At the GGA-PBE level, elpasolite Cs2KInF6 (shear strain of +3% between the [110] and [001] directions) shows an electron effective mass m* of 0.57 m_0.
According to GGA-PBEsol, Ga6AlP3As4 [R3m] (-1.5% [11-20] uniaxial strain) has an electron effective mass m* of 0.14 m_0.
According to AM05+U, dolomite CaMgC2O6 [R-3] has an electron effective mass m* of 1.99 m_0.
According to GGA-PBE, CuPt-ordered Ga0.5Al0.5As (+1.5% [0001] uniaxial strain) has an electron effective mass m* of 0.05 m_0.
According to optB86b-vdW, BaCaTi2O6 [I4mm] (on the lattice of BaSrTi2O6) has an electron effective mass m* of 0.70 m_0.
At the r²SCAN level, olivine Mg2SiO4 shows an electron effective mass m* of 0.42 m_0.
At the GGA-PBE level, ordered Cd0.5Zn0.5S [Cm] (shear strain of +5.4% between the [100] and [010] directions) shows an electron effective mass m* of 0.15 m_0.
According to WC, Mg2ZnO3 [P-3m1] (-0.5% biaxial strain parallel to (11-20)) has an electron effective mass m* of 0.31 m_0.